DFT results

A substitutional Sn impurity at the Si site in alpha-tungsten disilicide (+2% equibiaxial strain parallel to (001), Sn doping level 25%) was studied in PBE, where its density of states N(E) averaged over approximately E_F ± 0.4 eV equals 0.196 states/eV per atom.
B2 RuTi was studied in r2SCAN, where its density of states N(E) averaged over approximately E_F ± 0.4 eV equals 0.246 states/eV per atom.
Lu4Se3S in Pm-3m was studied in PBEsol+D3(BJ), where its density of states N(E) averaged over approximately E_F ± 0.4 eV equals 0.443 states/eV per atom.
Within PBEsol, a neutral vacancy on the Ge sublattice in Si₃C₂Ge in No. 156 (supercell of 24 atoms) is found to have a density of states N(E) averaged over approximately E_F ± 0.4 eV of 0.212 states/eV per atom.
A substitutional W impurity at the Ta site (site 3 of 3) in VTa₅C₆ in No. 164 (dopant: W, 20%) was studied in PBE, where its density of states N(E) averaged over approximately E_F ± 0.4 eV equals 0.401 states/eV per atom.
Within r2SCAN, SnSi₄C₃Ge₂ in No. 156 is found to have a density of states N(E) averaged over approximately E_F ± 0.4 eV of 0.110 states/eV per atom.
MoW₂Si₆ in No. 71 was studied in PBEsol, where its density of states N(E) averaged over approximately E_F ± 0.4 eV equals 0.135 states/eV per atom.
A neutral Pd-on-Cu antisite in B2 PdCu in Pm-3m (32-atom cell) was studied in PBE (remark: doubtful), where its density of states N(E) averaged over approximately E_F ± 0.4 eV equals 0.704 states/eV per atom.
WNbS₄ in No. 187 was studied in TPSS, where its density of states N(E) averaged over approximately E_F ± 0.4 eV equals 0.358 states/eV per atom.
Within r2SCAN, Pd3PtGeSi3 in Pm (remark: doubtful: the average over energy may be far from the value at the Fermi level itself, and can even change the other way) is found to have a density of states N(E) averaged over approximately E_F ± 0.4 eV of 0.261 states/eV per atom.
Within PBEsol, NbZr₄C₃N₂ in No. 44 is found to have a density of states N(E) averaged over approximately E_F ± 0.4 eV of 0.290 states/eV per atom.
Within r2SCAN, a substitutional Ti impurity at the Mo site in CoRu₂Mo in No. 123 (dopant: Ti, 25%) is found to have a density of states N(E) averaged over approximately E_F ± 0.4 eV of 0.911 states/eV per atom.
Within r2SCAN, a substitutional Bi impurity at the Ge site in AlNaGe in No. 129 (on 1 of 8 sublattice sites) is found to have a density of states N(E) averaged over approximately E_F ± 0.4 eV of 0.126 states/eV per atom.
A neutral vacancy on the In sublattice in BiInNi₃ in No. 187 (supercell of 30 atoms) was studied in LDA, where its density of states N(E) averaged over approximately E_F ± 0.4 eV equals 0.809 states/eV per atom.
Within LDA, a neutral Ge-on-Sn antisite in SnSi₂Ge₃ in No. 156 (supercell of 24 atoms) is found to have a density of states N(E) averaged over approximately E_F ± 0.4 eV of 0.069 states/eV per atom.
Zn substituting for Ni in Ni in I4/mmm (under +1.5% of biaxial strain in the (001) plane, 12.5% Zn) was studied in LDA, where its density of states N(E) averaged over approximately E_F ± 0.4 eV equals 1.392 states/eV per atom, its spin polarization near the Fermi level equals -43.78 %, its net μ_spin per cell equals 3.079 μB and its highest spin magnetic moment among all atomic sites equals 0.491 μB.